Simulation summary

According to DD-PBE0 on HSE06 geometries, the Fe-vacancy pair (FeGa–VN) in wurtzite GaN (charge +2, spin 2, about Cs symmetry, nucleus: Ga with 4 N at 1.94 to 1.96 Å, 3.2 Å from the atom with the most spin, mean of 2 alike) (remark: the sign means little, as η is near 1) has a quadrupole coupling eQVzz/h of ⁶⁹Ga of 5.71 MHz. At the DD-PBE0 on HSE06 geometries level, Mg on Zn's site next to interstitial F in InGaZnO4 in P2/m (Ga and Zn ordered in rows, charge 0, spin 1/2, about C1 symmetry, nucleus: Ga with 5 O at 1.88 to 2.12 Å, 3.55 Å from the atom with the most spin) (remark: a lower, rearranged state exists; the sign means little, as η is near 1) shows a quadrupole coupling eQVzz/h of ⁶⁹Ga of -5.32 MHz. According to DD-PBE0 on HSE06 geometries, the Ga vacancy (VGa) in monoclinic Ga₂O₃ (charge +1, spin 1, on the Ga site with 4 O at a mean 1.84 Å, about C1 symmetry, nucleus: Ga with 6 O at 1.90 to 2.12 Å, 1.97 Å from the atom with the most spin) (remark: a lower, rearranged state exists; the state is in doubt) has a quadrupole coupling eQVzz/h of ⁶⁹Ga of 18.5 MHz and a net spin on the atom (in its Voronoi cell) of -0.007 electrons. At the HSE06 hybrid DFT level, Ga on the Si site (GaSi) in β-Si₃N₄ in P6₃/m, no. 176 (charge 0, spin 1/2, about Cs symmetry, nucleus: Ga with 4 N at 1.85 to 1.95 Å, part of the defect, 1.95 Å from the atom with the most spin) shows a quadrupole coupling eQVzz/h of ⁶⁹Ga of 26.1 MHz, a field-gradient asymmetry η of 0.32, a net spin on the atom (in its Voronoi cell) of -0.005 electrons, a net s spin on the atom (in its PAW sphere) of -0.003 electrons, a net p spin on the atom (in its PAW sphere) of -0.009 electrons and a net d spin on the atom (in its PAW sphere) of 0.005 electrons.